Calculated properties

compound  space group  case  functional  remark  result
ZrSiO4  I41/amd  vanadium (V, which isn't a vacancy) on Si's site  r²SCAN with HSE06 band edges  this method missed its lab check on levels  zero-phonon line (ZPL) for hole capture at q = 0 3.55 eV; d_FC (hole capture, initial charge state 0) 1.12 eV; mean energy of the phonons coupled to hole capture by a centre of charge 0 91 meV; Huang–Rhys factor S (lower bound, hole capture, q = 0) 12.3; classical barrier height E_b for nonradiative h⁺ capture at q = 0 1.32 eV; photoluminescence linewidth at 300 K for recombination of a valence-band hole with the defect in charge state 0 0.78 eV
2H-molybdenum(IV) selenide  #194  iodine dopant on a selenium site  DD-RSH-CAM  not converged with the cell's size; this method missed its lab check on levels  zero-phonon line (ZPL) for hole capture at q = 0 0.90 eV; d_FC (hole capture, initial charge state 0) 0.12 eV; mean energy of the phonons coupled to hole capture by a centre of charge 0 27 meV; Huang–Rhys factor S (lower bound, hole capture, q = 0) 4.4; classical barrier height E_b for nonradiative h⁺ capture at q = 0 1.28 eV; PL band maximum ħω_max for radiative capture of a VBM hole in charge state 0 0.78 eV
zircon-type hafnium(IV) silicate  -  nickel interstitial  r²SCAN with HSE06 band edges  a lower state may be missing  ZPL (e⁻ capture at q = +2) 3.88 eV; Franck–Condon relaxation energy on electron trapping by the +2 charge state 1.51 eV; average vibrational quantum for electron capture by a centre of charge +2 60 meV; lower bound to the Huang-Rhys S factor for electron capture at a centre in charge state +2 25.1; classical nonradiative multiphonon (NMP) barrier for electron capture in charge state +2 0.93 eV; emission bandwidth at 300 K for electron capture by a center of charge +2 0.78 eV
luzonite Ga₀.₇₅Al₀.₂₅As  -  tantalum interstitial, ordered phase of the alloy  HSE06  a lower state may be missing; this method missed its lab check on levels  zero-phonon line (ZPL) for hole capture at q = +1 0.91 eV; d_FC (hole capture, initial charge state +1) 0.16 eV; mean energy of the phonons coupled to hole capture by a centre of charge +1 24 meV; Huang–Rhys factor S (lower bound, hole capture, q = +1) 6.9; classical barrier height E_b for nonradiative h⁺ capture at q = +1 0.84 eV; PL band maximum ħω_max for radiative capture of a VBM hole in charge state +1 0.74 eV
MgZnO2  Pmc21  Re on Zn's site, an ordered alloy  r²SCAN with HSE06 band edges  an unsure finite-size correction  zero-phonon line (ZPL) for hole capture at q = +2 2.09 eV; d_FC (hole capture, initial charge state +2) 0.92 eV; mean energy of the phonons coupled to hole capture by a centre of charge +2 69 meV; Huang–Rhys factor S (lower bound, hole capture, q = +2) 13.3; classical barrier height E_b for nonradiative h⁺ capture at q = +2 0.37 eV; photoluminescence linewidth at 300 K for recombination of a valence-band hole with the defect in charge state +2 0.64 eV
tetragonal PbTiO3  P4mm  Er on Ti's site  DD-RSH-CAM  this method missed its lab check on levels  ZPL (e⁻ capture at q = 0) 3.38 eV; Franck–Condon relaxation energy on electron trapping by the 0 charge state 0.88 eV; average vibrational quantum for electron capture by a centre of charge 0 48 meV; lower bound to the Huang-Rhys S factor for electron capture at a centre in charge state 0 18.1; classical nonradiative multiphonon (NMP) barrier for electron capture in charge state 0 1.79 eV; luminescence band maximum for radiative capture of an electron by the defect with charge 0 2.50 eV
cubic ordered Ga₀.₂₅Al₀.₇₅P  #215  rhodium dopant on a gallium site, ordered phase of the alloy  r²SCAN with HSE06 band edges  -  zero-phonon line (ZPL) for hole capture at q = -1 1.30 eV; d_FC (hole capture, initial charge state -1) 0.20 eV; mean energy of the phonons coupled to hole capture by a centre of charge -1 37 meV; Huang–Rhys factor S (lower bound, hole capture, q = -1) 5.4; classical barrier height E_b for nonradiative h⁺ capture at q = -1 1.54 eV; photoluminescence linewidth at 300 K for recombination of a valence-band hole with the defect in charge state -1 0.26 eV
monoclinic Al₇BN₈  #8  cadmium dopant on a boron site, ordered phase of the alloy  DD-RSH-CAM  a charge may not be stable; this method missed its lab check on levels  ZPL (e⁻ capture at q = 0) 4.67 eV; Franck–Condon relaxation energy on electron trapping by the 0 charge state 0.71 eV; average vibrational quantum for electron capture by a centre of charge 0 78 meV; lower bound to the Huang-Rhys S factor for electron capture at a centre in charge state 0 9.1; classical nonradiative multiphonon (NMP) barrier for electron capture in charge state 0 5.56 eV; luminescence band maximum for radiative capture of an electron by the defect with charge 0 3.97 eV
cubic ordered Ga₀.₇₅Al₀.₂₅P  #215  iridium dopant on an aluminum site, ordered phase of the alloy  HSE06  a lower state may be missing; a charge may not be stable  ZPL (e⁻ capture at q = +1) 1.27 eV; Franck–Condon relaxation energy on electron trapping by the +1 charge state 0.22 eV; average vibrational quantum for electron capture by a centre of charge +1 28 meV; lower bound to the Huang-Rhys S factor for electron capture at a centre in charge state +1 7.9; classical nonradiative multiphonon (NMP) barrier for electron capture in charge state +1 1.22 eV; luminescence band maximum for radiative capture of an electron by the defect with charge +1 1.04 eV
zinc-blende BP  F-43m  Nb on B's site  DD-RSH-CAM  a charge may not be stable  ZPL (e⁻ capture at q = +1) 1.33 eV
zincblende cadmium(II) telluride  #216  ruthenium dopant on a cadmium site  DD-RSH-CAM  -  zero-phonon line (ZPL) for hole capture at q = -1 1.26 eV; d_FC (hole capture, initial charge state -1) 0.14 eV; PL band maximum ħω_max for radiative capture of a VBM hole in charge state -1 1.13 eV; photoluminescence linewidth at 300 K for recombination of a valence-band hole with the defect in charge state -1 0.20 eV
cubic ordered In₀.₂₅Al₀.₇₅As  #215  phosphorus dopant on an aluminum site, ordered phase of the alloy  HSE06  -  zero-phonon line (ZPL) for hole capture at q = 0 1.16 eV; d_FC (hole capture, initial charge state 0) 0.18 eV; mean energy of the phonons coupled to hole capture by a centre of charge 0 30 meV; Huang–Rhys factor S (lower bound, hole capture, q = 0) 5.9; classical barrier height E_b for nonradiative h⁺ capture at q = 0 1.37 eV; PL band maximum ħω_max for radiative capture of a VBM hole in charge state 0 0.98 eV